Relaxed structures from a DFT study of these cases:
- bulk polar (Pca21) Hf0.5Zr0.5O2; ordered alloy, stress-free
- bulk rock-salt TiN; stress-free
- a shorted capacitor of polar (Pca21) Hf0.5Zr0.5O2 (001) between Ti-ended TiN(111) electrodes; 8 cation planes thick, ordered alloy, rock-salt TiN strained to fit the film, abrupt single-domain model

They can include metastable forms, forms that only their symmetry keeps from distorting, and reference structures, such as a clean host or a free molecule. Many lattices were held, and may come from another functional. Learned potentials proposed many of the starting structures, and made any amorphous part.

A periodic stack of film and electrode (1 H, 24 Hf, 30 N, 96 O, 40 Ti and 24 Zr atoms), relaxed in r2SCAN+rVV10 with its third lattice vector free:
215
Lattice="5.2453 0 0 0.0046 15.1053 0 0.8885 -7.4768 29.9379" pbc="T T T"
Hf 5.219 9.892 -0.002
Zr 2.608 12.56 0.036
O 0.829 1.481 0.707
O 3.494 5.924 0.685
O 0.863 6.554 0.734
O 3.453 0.824 0.804
O 3.515 10.963 0.795
O 0.874 11.514 0.777
O 4.105 3.481 1.041
O 1.468 3.913 1.057
O 4.133 8.541 1.114
O 1.482 13.936 1.112
O 1.495 8.929 1.216
O 4.154 13.592 1.189
Hf 0.212 2.513 2.4
Zr 2.839 4.888 2.397
Zr 2.848 -0.158 2.487
Hf 0.25 7.564 2.465
Zr 2.858 9.92 2.497
Hf 0.237 12.588 2.467
O 4.593 0.875 3.247
O 1.946 1.528 3.184
O 4.599 5.896 3.189
O 1.972 6.556 3.203
O 1.994 11.606 3.223
O 4.629 10.922 3.253
O 3.886 3.524 3.646
O 1.245 3.884 3.653
O 3.919 8.541 3.71
O 1.274 8.92 3.748
O 3.915 13.575 3.735
O 1.259 13.954 3.716
Hf 5.145 4.864 4.944
Hf 5.138 -0.169 4.996
Zr 2.52 2.509 4.953
Zr 2.527 7.544 4.998
Hf 5.154 9.9 5.012
Zr 2.531 12.588 5.015
O 3.381 0.808 5.7
O 0.767 1.508 5.722
O 3.402 5.848 5.692
O 0.768 6.537 5.733
O 3.398 10.882 5.724
O 0.775 11.572 5.762
O 4.111 3.494 6.208
O 1.464 3.882 6.209
O 4.103 -1.541 6.276
O 1.456 -1.152 6.264
O 4.107 8.53 6.264
O 1.469 8.912 6.274
Zr 2.854 -0.161 7.527
Hf 0.23 2.524 7.493
Zr 2.848 4.866 7.489
Hf 0.242 7.565 7.519
Zr 2.858 9.916 7.536
Hf 0.243 12.602 7.539
O 4.615 0.837 8.244
O 1.993 1.553 8.199
O 4.604 5.892 8.246
O 1.985 6.57 8.242
O 4.623 10.912 8.274
O 1.997 11.617 8.253
O 3.914 3.511 8.743
O 3.923 -1.532 8.81
O 1.279 -1.136 8.805
O 1.272 3.898 8.75
O 3.926 8.547 8.802
O 1.281 8.927 8.808
Zr 2.53 2.499 10.025
Hf 5.153 4.875 10.006
Zr 2.52 -2.501 10.078
Hf 5.123 -0.176 10.061
Zr 2.535 7.553 10.054
Hf 5.151 9.897 10.06
O 0.733 1.541 10.697
O 3.382 0.811 10.767
O 3.413 5.87 10.77
O 0.781 6.539 10.814
O 3.406 10.891 10.796
O 0.773 11.579 10.79
O 4.104 3.519 11.248
O 1.438 -1.144 11.338
O 1.459 3.902 11.283
O 4.126 8.529 11.347
O 1.479 8.912 11.348
O 4.078 -1.53 11.362
Hf 5.478 2.542 12.496
Hf 5.474 -2.52 12.581
Zr 2.869 4.853 12.552
Hf 5.53 7.559 12.595
Zr 2.899 9.888 12.601
Zr 2.835 -0.177 12.657
O 2.005 1.634 13.097
O 4.659 0.851 13.32
O 1.985 11.577 13.334
O 4.62 5.88 13.354
O 1.994 6.538 13.373
O 4.643 10.865 13.361
O 3.98 3.461 13.747
O 1.225 -1.147 13.847
O 1.343 3.874 13.846
O 3.965 -1.67 13.883
O 4.005 8.482 13.897
O 1.37 8.935 13.905
H 2.909 0.245 14.665
Zr 2.518 2.374 15.006
Zr 2.408 -2.472 15.111
Hf 4.831 -0.173 15.132
Hf 5.163 4.814 15.054
Hf 5.134 9.834 15.141
Zr 2.528 7.565 15.185
O 0.986 1.169 15.925
O 3.834 -3.871 16.026
O 1.179 -3.887 16.084
O 3.828 3.698 16.123
O 1.239 6.118 16.06
O 3.881 6.207 16.094
O 0.945 -1.405 16.275
O 1.245 3.583 16.352
O 1.215 8.695 16.445
O 3.882 8.713 16.414
O 3.626 -1.371 16.501
O 3.695 1.223 16.47
Hf 5.093 -2.811 17.422
Zr 2.132 -0.021 17.378
Hf 5.051 2.594 17.439
Hf 5.217 7.274 17.391
Zr 2.55 4.947 17.458
Zr 2.573 10.015 17.552
O 0.797 -4.343 18.677
O 3.439 -3.101 18.683
O 0.87 1.326 18.692
O 3.383 2.988 18.679
O 0.799 -1.502 18.798
O 3.414 -0.018 18.944
Ti 4.277 4.552 19.907
Ti 4.287 -4.549 20.007
Ti 1.72 3.04 19.992
Ti 1.628 6.106 19.975
Ti 1.692 -3.023 20.072
Ti 4.258 -1.511 20.117
Ti 1.634 -0.003 20.136
Ti 4.233 1.495 20.092
Ti 4.226 7.574 20.062
Ti 1.583 9.137 20.059
N 5.166 3.028 21.111
N 2.527 4.555 21.117
N 5.135 6.067 21.088
N 2.473 7.597 21.103
N 2.526 -4.518 21.188
N 5.158 -3.014 21.174
N 2.514 -1.508 21.23
N 5.122 -0.003 21.22
N 2.516 1.526 21.193
N 5.1 9.082 21.164
Ti 3.402 3.054 22.321
Ti 0.746 4.558 22.277
Ti 3.383 6.054 22.283
Ti 0.763 7.568 22.327
Ti 3.369 9.082 22.343
Ti 0.74 -4.507 22.373
Ti 3.403 -3.013 22.389
Ti 0.783 -1.506 22.403
Ti 3.402 0.012 22.395
Ti 0.787 1.525 22.36
N 4.275 4.556 23.533
N 1.633 6.064 23.547
N 4.26 -4.517 23.612
N 1.648 -3.012 23.62
N 4.273 -1.504 23.624
N 1.642 0.017 23.625
N 4.273 1.527 23.589
N 1.655 3.039 23.557
N 4.246 7.576 23.567
N 1.629 9.087 23.586
Ti 5.141 -6.023 24.822
Ti 2.532 1.521 24.838
Ti 5.132 3.032 24.805
Ti 2.519 4.568 24.761
Ti 5.105 6.071 24.775
Ti 2.507 7.57 24.807
Ti 2.52 -4.517 24.85
Ti 5.134 -3.012 24.882
Ti 2.525 -1.489 24.872
Ti 5.147 0.016 24.874
N 0.801 4.553 25.942
N 3.366 -6.027 26.025
N 0.794 -4.508 26.043
N 6.008 1.522 26.043
N 3.418 3.054 25.959
N 3.373 6.056 25.962
N 5.974 7.578 26.009
N 3.411 -3.021 26.093
N 6.003 -1.482 26.066
N 3.391 0.018 26.056
Ti 4.301 4.551 27.03
Ti 4.308 -4.568 27.148
Ti 1.668 -2.977 27.137
Ti 1.698 3.041 27.056
Ti 1.64 6.077 27.065
Ti 4.173 7.561 27.128
Ti 1.576 -6.012 27.162
Ti 4.273 -1.499 27.188
Ti 1.666 0.018 27.208
Ti 4.223 1.555 27.177
O 5.217 3.135 28.243
O 2.59 4.577 28.23
O 5.129 -6.169 28.399
O 2.346 7.497 28.409
O 2.351 1.622 28.511
O 5.006 6.085 28.464
Hf 5.991 7.542 29.838
Zr 3.45 -5.014 29.871
Hf 6.073 -2.525 29.898
Zr 3.431 0.055 29.876
